Computed values

According to r²SCAN, tetragonal CrNb₂Ti₈Sb₅ in No. 97 has a Sb 5s orbital occupancy per atom of 1.5, an antimony 5s band centre (filled states only, Fermi level at zero) of -10.51 eV, a Sb 5p orbital occupancy per atom of 3.7 and an antimony 5p band centre (filled states only, Fermi level at zero) of -3.96 eV.
According to r²SCAN, rhombohedral HfSc₄N₄ in No. 166 has a Sc 3d orbital occupancy per atom of 1.6, a scandium 3d band centre (filled states only, Fermi level at zero) of -3.17 eV, a Hf 5d orbital occupancy per atom of 2.2, a hafnium 5d band centre (filled states only, Fermi level at zero) of -4.84 eV, a N 2p orbital occupancy per atom of 4.2 and a nitrogen 2p band centre (filled states only, Fermi level at zero) of -4.64 eV.
At the r2SCAN+rVV10 level, triclinic C₇H₆N₆O₆ in No. 2 shows a N 2p orbital occupancy per atom of 2.9 and a barycentre of the filled part of the N 2p band referenced to the valence band edge Ev of -5.96 eV.
At the r²SCAN level, Sc5Ni2Te in I4/mcm shows a Sc 3d orbital occupancy per atom of 1.9, a scandium 3d band centre (filled states only, Fermi level at zero) of -1.67 eV, a Ni 3d orbital occupancy per atom of 8.8, a nickel 3d band centre (filled states only, Fermi level at zero) of -2.28 eV, a Te 5s orbital occupancy per atom of 1.7 and a tellurium 5s band centre (filled states only, Fermi level at zero) of -12.89 eV.
At the r2SCAN+rVV10 level, orthorhombic PbTe₂ in No. 58 shows a Pb 6s orbital occupancy per atom of 1.9, a barycentre of the filled part of the Pb 6s band referenced to the valence band edge Ev of -8.04 eV, a Pb 6p orbital occupancy per atom of 1.8, a Te 5s orbital occupancy per atom of 1.8, a barycentre of the filled part of the Te 5s band referenced to the valence band edge Ev of -11.43 eV and a Te 5p orbital occupancy per atom of 4.2.
According to r2SCAN+rVV10, triclinic C₁₀H₁₉N₂O₅P in No. 2 has a C 2p orbital occupancy per atom of 2.8, a barycentre of the filled part of the C 2p band referenced to the valence band edge Ev of -4.05 eV, a H 1s orbital occupancy per atom of 0.7, a barycentre of the filled part of the H 1s band referenced to the valence band edge Ev of -5.40 eV, a P 3p orbital occupancy per atom of 1.1 and a barycentre of the filled part of the P 3p band referenced to the valence band edge Ev of -5.09 eV.
At the r2SCAN+U+rVV10 level, triclinic Fe₂BaRbBr₈ in No. 2 shows a Br 4p orbital occupancy per atom of 5.6 and a bromine 4p band centre (filled states only, Fermi level at zero) of -2.46 eV.
According to r²SCAN, monoclinic Sn₃PtLa₃ in No. 12 has a Sn 5s orbital occupancy per atom of 1.4, a tin 5s band centre (filled states only, Fermi level at zero) of -7.49 eV, a Sn 5p orbital occupancy per atom of 2.8 and a tin 5p band centre (filled states only, Fermi level at zero) of -2.30 eV.
According to r²SCAN, Sc5Mg2Co2 in Cmce has a Sc 3d orbital occupancy per atom of 1.9, a scandium 3d band centre (filled states only, Fermi level at zero) of -1.47 eV, a Co 3d orbital occupancy per atom of 8.0 and a cobalt 3d band centre (filled states only, Fermi level at zero) of -1.95 eV.
At the r2SCAN+rVV10 level, C8H10BaN2O7 in C2/c shows a Ba 5p orbital occupancy per atom of 6.0, a barycentre of the filled part of the Ba 5p band referenced to the valence band edge Ev of -10.31 eV, a C 2p orbital occupancy per atom of 2.3, a barycentre of the filled part of the C 2p band referenced to the valence band edge Ev of -5.90 eV, an O 2p orbital occupancy per atom of 4.8 and a barycentre of the filled part of the O 2p band referenced to the valence band edge Ev of -3.05 eV.
According to r²SCAN, tetragonal ordered Hf₀.₅Zr₀.₅RhCuIn in No. 115 has a Hf 5d orbital occupancy per atom of 3.0, a hafnium 5d band centre (filled states only, Fermi level at zero) of -2.69 eV, a Zr 4d orbital occupancy per atom of 3.0, a zirconium 4d band centre (filled states only, Fermi level at zero) of -2.49 eV, a Rh 4d orbital occupancy per atom of 8.4 and a rhodium 4d band centre (filled states only, Fermi level at zero) of -2.60 eV.
At the r²SCAN level, monoclinic Ga₂RhMg in No. 14 shows a Rh 4d orbital occupancy per atom of 8.5, a rhodium 4d band centre (filled states only, Fermi level at zero) of -3.01 eV, a Ga 4s orbital occupancy per atom of 1.2, a gallium 4s band centre (filled states only, Fermi level at zero) of -6.98 eV, a Ga 4p orbital occupancy per atom of 2.4 and a gallium 4p band centre (filled states only, Fermi level at zero) of -3.72 eV.
According to r²SCAN, orthorhombic AuNiF in No. 36 has a Ni 3d orbital occupancy per atom of 8.4, a nickel 3d band centre (filled states only, Fermi level at zero) of -2.75 eV, an Au 5d orbital occupancy per atom of 9.7, a gold 5d band centre (filled states only, Fermi level at zero) of -4.28 eV, a F 2p orbital occupancy per atom of 5.7 and a fluorine 2p band centre (filled states only, Fermi level at zero) of -6.34 eV.
At the r²SCAN level, orthorhombic Ti₂ScSb in No. 63 shows a Sc 3d orbital occupancy per atom of 2.0, a scandium 3d band centre (filled states only, Fermi level at zero) of -1.73 eV, a Ti 3d orbital occupancy per atom of 2.9, a titanium 3d band centre (filled states only, Fermi level at zero) of -1.26 eV, a Sb 5s orbital occupancy per atom of 1.5 and an antimony 5s band centre (filled states only, Fermi level at zero) of -10.19 eV.
According to r²SCAN, hexagonal GaAu₂La in No. 194 has a La 5d orbital occupancy per atom of 2.1, a lanthanum 5d band centre (filled states only, Fermi level at zero) of -2.89 eV, a La 4f orbital occupancy per atom of 0.2, a lanthanum 4f band centre (filled states only, Fermi level at zero) of -2.39 eV, an Au 5d orbital occupancy per atom of 9.5 and a gold 5d band centre (filled states only, Fermi level at zero) of -4.92 eV.
At the r²SCAN level, hexagonal AlAg₂La in No. 194 shows a La 5d orbital occupancy per atom of 2.2, a lanthanum 5d band centre (filled states only, Fermi level at zero) of -2.06 eV, a La 4f orbital occupancy per atom of 0.1, a lanthanum 4f band centre (filled states only, Fermi level at zero) of -1.88 eV, an Ag 4d orbital occupancy per atom of 9.7 and a silver 4d band centre (filled states only, Fermi level at zero) of -5.37 eV.
According to r2SCAN+U, tetragonal Mn₂EuCa₃O₈ in No. 99 has a Eu 5d orbital occupancy per atom of 1.1, a europium 5d band centre (filled states only, Fermi level at zero) of -3.96 eV, a Eu 4f orbital occupancy per atom of 6.4, a europium 4f band centre (filled states only, Fermi level at zero) of -0.82 eV, a Mn 3d orbital occupancy per atom of 4.9 and a manganese 3d band centre (filled states only, Fermi level at zero) of -4.98 eV.
At the r²SCAN level, tetragonal Rh₂NpSi₂ in No. 139 shows a Si 3p orbital occupancy per atom of 2.7 and a silicon 3p band centre (filled states only, Fermi level at zero) of -3.87 eV.
According to r2SCAN+rVV10, triclinic C₁₂H₁₂F₆N₄Si in No. 2 has a H 1s orbital occupancy per atom of 0.6, a barycentre of the filled part of the H 1s band referenced to the valence band edge Ev of -6.53 eV, a F 2p orbital occupancy per atom of 5.7 and a barycentre of the filled part of the F 2p band referenced to the valence band edge Ev of -3.27 eV.
According to r2SCAN+rVV10, rhombohedral ZnCuCaSr in No. 160 has a Cu 3d orbital occupancy per atom of 9.9, a copper 3d band centre (filled states only, Fermi level at zero) of -3.13 eV, a Zn 3d orbital occupancy per atom of 10 and a zinc 3d band centre (filled states only, Fermi level at zero) of -7.46 eV.
At the r2SCAN+rVV10 level, monoclinic SnUSe₃ in No. 11 shows a U 6d orbital occupancy per atom of 2.4, a U 5f orbital occupancy per atom of 2.9, a barycentre of the filled part of the U 5f band referenced to the valence band edge Ev of -0.97 eV, a Sn 5s orbital occupancy per atom of 1.9, a barycentre of the filled part of the Sn 5s band referenced to the valence band edge Ev of -5.96 eV and a Sn 5p orbital occupancy per atom of 1.7.
According to r2SCAN+rVV10, CH6N2OS in P21/c has a C 2p orbital occupancy per atom of 1.9, a barycentre of the filled part of the C 2p band referenced to the valence band edge Ev of -5.79 eV, a H 1s orbital occupancy per atom of 0.4, a barycentre of the filled part of the H 1s band referenced to the valence band edge Ev of -7.64 eV, an O 2p orbital occupancy per atom of 5.0 and a barycentre of the filled part of the O 2p band referenced to the valence band edge Ev of -4.35 eV.
According to r2SCAN+U, BaSrMnWO6 in F-43m has a Ba 5p orbital occupancy per atom of 5.9, a barycentre of the filled part of the Ba 5p band referenced to the valence band edge Ev of -11.70 eV, a Mn 3d orbital occupancy per atom of 5.2, a barycentre of the filled part of the Mn 3d band referenced to the valence band edge Ev of -2.15 eV, a W 5d orbital occupancy per atom of 3.0 and a barycentre of the filled part of the W 5d band referenced to the valence band edge Ev of -5.44 eV.
At the r²SCAN level, CaLa2Sc in P4/mmm shows a La 5d orbital occupancy per atom of 2.6, a lanthanum 5d band centre (filled states only, Fermi level at zero) of -0.97 eV, a La 4f orbital occupancy per atom of 0.1, a lanthanum 4f band centre (filled states only, Fermi level at zero) of -0.59 eV, a Sc 3d orbital occupancy per atom of 1.6 and a scandium 3d band centre (filled states only, Fermi level at zero) of -0.84 eV.
According to r²SCAN, monoclinic Cu₂Pd₆Ti in No. 12 has a Ti 3d orbital occupancy per atom of 2.7, a titanium 3d band centre (filled states only, Fermi level at zero) of -2.87 eV, a Pd 4d orbital occupancy per atom of 9.3, a palladium 4d band centre (filled states only, Fermi level at zero) of -3.03 eV, a Cu 3d orbital occupancy per atom of 9.7 and a copper 3d band centre (filled states only, Fermi level at zero) of -2.48 eV.
At the r²SCAN level, Pa4H15 in I-43d shows a Pa 6d orbital occupancy per atom of 2.5, a protactinium 6d band centre (filled states only, Fermi level at zero) of -5.10 eV, a Pa 5f orbital occupancy per atom of 1.8, a protactinium 5f band centre (filled states only, Fermi level at zero) of -1.61 eV, a H 1s orbital occupancy per atom of 1.0 and a hydrogen 1s band centre (filled states only, Fermi level at zero) of -4.91 eV.
According to r²SCAN, hexagonal Al₂Ir₃La in No. 191 has a La 5d orbital occupancy per atom of 2.1, a lanthanum 5d band centre (filled states only, Fermi level at zero) of -2.70 eV, a La 4f orbital occupancy per atom of 0.2, a lanthanum 4f band centre (filled states only, Fermi level at zero) of -1.94 eV, an Ir 5d orbital occupancy per atom of 8.1 and an iridium 5d band centre (filled states only, Fermi level at zero) of -2.70 eV.
At the r²SCAN level, orthorhombic RbH₃Se₂O₆ in No. 19 shows a Rb 4p orbital occupancy per atom of 6.0, a barycentre of the filled part of the Rb 4p band referenced to the valence band edge Ev of -8.73 eV, a H 1s orbital occupancy per atom of 0.4, a barycentre of the filled part of the H 1s band referenced to the valence band edge Ev of -6.84 eV, a Se 4p orbital occupancy per atom of 2.2 and a barycentre of the filled part of the Se 4p band referenced to the valence band edge Ev of -4.82 eV.
According to r²SCAN, Pd5SnBi in P4/mmm has a Pd 4d orbital occupancy per atom of 9.4, a palladium 4d band centre (filled states only, Fermi level at zero) of -3.02 eV, a Sn 5s orbital occupancy per atom of 1.3, a tin 5s band centre (filled states only, Fermi level at zero) of -8.35 eV, a Sn 5p orbital occupancy per atom of 2.6 and a tin 5p band centre (filled states only, Fermi level at zero) of -3.63 eV.
At the r²SCAN level, LaMg6Ag2 in P4/mmm shows a La 5d orbital occupancy per atom of 2.4, a lanthanum 5d band centre (filled states only, Fermi level at zero) of -1.59 eV, a La 4f orbital occupancy per atom of 0.1, a lanthanum 4f band centre (filled states only, Fermi level at zero) of -1.31 eV, an Ag 4d orbital occupancy per atom of 9.8 and a silver 4d band centre (filled states only, Fermi level at zero) of -5.20 eV.
According to r2SCAN+U, monoclinic PuBiBa₂O₆ in No. 12 has a Ba 5p orbital occupancy per atom of 5.9, a barycentre of the filled part of the Ba 5p band referenced to the valence band edge Ev of -11.61 eV, a Bi 6s orbital occupancy per atom of 1.7, a barycentre of the filled part of the Bi 6s band referenced to the valence band edge Ev of -8.31 eV, a Bi 6p orbital occupancy per atom of 1.3 and a barycentre of the filled part of the Bi 6p band referenced to the valence band edge Ev of -4.08 eV.
According to r2SCAN+rVV10, BeSc6Br10 in P-1 has a Sc 3d orbital occupancy per atom of 1.7, a barycentre of the filled part of the Sc 3d band referenced to the valence band edge Ev of -2.68 eV, a Br 4p orbital occupancy per atom of 5.4 and a barycentre of the filled part of the Br 4p band referenced to the valence band edge Ev of -4.92 eV.